{"compound": "HgLiCsTe2", "space_group": "I-4m2, no. 119", "system": "Na replacing Li, substituted fraction x = 1/5", "method": "PET-OMat-S (machine-learned potential)", "energy of substitution [eV]": 0.24}
{"compound": "La4GeSb (100)", "space_group": "P2_1/m, no. 11", "system": "slab thickness = 12.2 Å", "method": "hybrid DFT (HSE06)", "remark": "doubtful: it includes the strain energy of another functional's geometry", "surface formation energy [J m⁻²]": 1.02}
{"compound": "Pt5Co", "space_group": "Amm2, no. 38", "method": "HISS", "maximum local spin moment [μ_B]": 2.539}
{"compound": "Co (0001)", "space_group": "P6/mmm, no. 191", "system": "slab thickness = 10.4 Å", "method": "PBEsol+DMFT", "maximum PM-phase persistent d-shell moment [μ_B]": 1.511, "maximum instantaneous local moment of a d shell [μ_B]": 1.851, "effective mass enhancement": 2.697}
{"compound": "LaBaF5", "space_group": "C2/c, no. 15", "system": "neutral La on the Ba site, 28-atom host supercell", "method": "r2SCAN+rVV10", "net spin magnetic moment per cell [μ_B]": 1, "maximum local spin moment [μ_B]": 0.234}
{"compound": "SnCuPd4", "space_group": "C2/m, no. 12", "method": "BEEF-vdW", "density of states within about 0.2 eV of the Fermi energy [states/eV per atom]": 0.406}
{"compound": "Al2SrSe2Te2", "space_group": "Cccm, no. 66", "system": "neutral Sr vacancy, 28-atom host supercell", "method": "DFT (r2SCAN)", "remark": "doubtful: the moment doesn't fit the electron count, so bands are partly filled on this k-mesh", "net spin magnetic moment per cell [μ_B]": 1.678, "maximum local spin moment [μ_B]": 0.250}
{"compound": "Sr3Cu4Al2", "space_group": "C2/m", "system": "Ba substituting for Sr (15-fold site), 1 in 9", "method": "MS-B86bl", "remark": "doubtful: it includes the strain energy of another functional's geometry", "energy of substitution [eV]": 0.16}
{"compound": "Ti3SiO (110)", "space_group": "Cmcm, no. 63", "system": "slab thickness = 11.9 Å", "method": "DFT (LDA)", "density of states within about 0.2 eV of the Fermi energy [states/eV per atom]": 0.672}
{"compound": "ordered MgBr0.5I1.5", "space_group": "Pm, no. 6", "method": "TASK", "hole effective mass (harmonic mean over directions) [m_0]": 0.791}
{"compound": "InAl3BAs5", "space_group": "R3m", "system": "(11-20) surface, 7.9 Å film", "method": "DFT (r2SCAN)", "average distance from each atom to its closest neighbor [Å]": 2.340, "slab thickness d between the centres of the outermost atoms [Å]": 7.185, "separation of the closest pair of atoms [Å]": 2.033}
{"compound": "AlCd2AgSe4 (100)", "space_group": "I-42m, no. 121", "system": "slab thickness = 15.0 Å", "method": "r2SCAN+D3(BJ)-ATM", "ionization energy [eV]": 6.14}
{"compound": "Pt4Th3", "space_group": "R-3, no. 148", "system": "Ir replacing Pt (site 3 of 3), x_Ir = 12.5%", "method": "hybrid DFT (HSE06)", "density of states within about 0.4 eV of the Fermi energy [states/eV per atom]": 0.494}
{"compound": "CuI2Br", "space_group": "P21/m", "method": "v2-sregTM", "theoretical lowest direct bandgap [eV]": 0.850}
{"compound": "GaInPdBa", "space_group": "R3m, no. 160", "method": "SevenNet-l3i5 (machine-learned potential)", "elastic constant C44 [GPa]": 14.68, "Hill-averaged Poisson ratio": 0.341, "isotropic aggregate V_P [km s⁻¹]": 3.288, "polycrystalline transverse sound velocity [km s⁻¹]": 1.616, "Θ_D (elastic) [K]": 178.7}
{"compound": "SnGe7Se8", "space_group": "Pm", "system": "Bi substituting for Ge (site 5 of 7), 1 in 14", "method": "DFT (r2SCAN)", "theoretical largest eigenvalue gap in the neighborhood of the Fermi level [eV]": 0.738, "theoretical E_LUMO − E_HOMO [eV]": 0.000}